With r2SCAN+U, we obtain for tetragonal Ag2EuBaSe2F2 [No. 99] a mean Eu spin moment together with the spin it induces in its surroundings of 6.99 μ_B.
With r²SCAN, we obtain for monoclinic RhCa2SbO6 [No. 14] an occupation n_2p per O atom of 5.1 and an O 2p-band center vs. VBM (occupied states) of -3.66 eV.
Calculations on tetragonal Ni6SrAs2 [No. 123] with r²SCAN yield a V/N of 15 A^3/atom.
Calculations on Sr6PdPt2 [P-31m] with r²SCAN yield a modulus of elasticity in shear of 12.8 GPa, a Young modulus of 33.4 GPa, a ν of 0.31, a crystal density of 4.99 g cm⁻³, a bulk modulus of 28.7 GPa and a universal anisotropy factor A_U of 0.07.